First-principles data

r2SCAN+rVV10//rev-vdW-DF2 run on elementary step RuO4* → RuO3* + O* on O-covered Ru(0001) with 5.9 preadsorbed O atoms per nm², A = 1.02 nm² (remark: the same calculation in rev-vdW-DF2 missed its lab check on clean surfaces' barriers; no saddle was found on the path; the clean surface's value is doubtful) finished: change in energy of the proposed path's highest point on going from the clean to the covered surface, both measured from the gas = 1.22 eV
r2SCAN+rVV10//rev-vdW-DF2 run on IrF6* → IrF5* + F* on Ir(111) precovered with 11.6 Al/nm², A = 1.03 nm² (remark: the same calculation in rev-vdW-DF2 missed its lab check on clean surfaces' barriers; the surface itself rearranges; the search may have missed a lower arrangement of the layer; no saddle was found on the path; it binds differently on the clean surface; further bonds break past the saddle) finished: change in energy of the proposed path's highest point on going from the clean to the covered surface, both measured from the gas = -4.71 eV